Calculated properties

* BaTa4O11 (R32): r2SCAN ratio of bulk modulus to shear modulus 4.72, longitudinal sound velocity vL 5.45 km/s, transverse sound velocity 2.21 km/s, mean sound speed 2.51 km/s, Debye characteristic temperature 316 K, minimum lattice thermal conductivity 0.98 W m-1 K-1
* La4RhIrAu2 (P2/m): r2SCAN (remark: metallic, and in good metals electrons carry most of the heat) ratio of bulk modulus to shear modulus 2.63, longitudinal sound velocity vL 3.22 km/s, transverse sound velocity 1.62 km/s, mean sound speed 1.82 km/s, Debye characteristic temperature 178 K, minimum lattice thermal conductivity 0.39 W m-1 K-1
* CaPd4In6 (I-42m): r2SCAN (remark: metallic, and in good metals electrons carry most of the heat) ratio of bulk modulus to shear modulus 2.86, longitudinal sound velocity vL 3.99 km/s, transverse sound velocity 1.95 km/s, mean sound speed 2.19 km/s, Debye characteristic temperature 232 K, minimum lattice thermal conductivity 0.56 W m-1 K-1
* SrIrAl2 (R-3m): r2SCAN (remark: metallic, and in good metals electrons carry most of the heat) ratio of bulk modulus to shear modulus 1.73, longitudinal sound velocity vL 4.69 km/s, transverse sound velocity 2.68 km/s, mean sound speed 2.98 km/s, Debye characteristic temperature 314 K, minimum lattice thermal conductivity 0.70 W m-1 K-1